DFT results

[RPBE//rev-vdW-DF2] AlH(CH3) adsorbed on Al-terminated θ-CuAl2(001) precovered with 3.8 (Cp) per nm², surface cell area 1.83 nm² (remark: the same calculation in rev-vdW-DF2 missed its lab check on clean surfaces; the surface itself rearranges; an adsorbed state may be short-lived; the search may have missed a lower arrangement of the layer; the clean surface's cell may differ in width): adsorption energy difference from the bare surface (positive if weaker) = 1.80 eV
[r²SCAN+rVV10//rev-vdW-DF2] CH₂ adsorbed on Ir(111) precovered with hexafluoroacetylacetonate at 1.9 per nm², 1.61 nm² cell, hfac: hexafluoroacetylacetonate (remark: the same calculation in rev-vdW-DF2 missed its lab check on clean surfaces; an adsorbed state may be short-lived; the clean surface's cell may differ in width): adsorption energy difference from the bare surface (positive if weaker) = 0.01 eV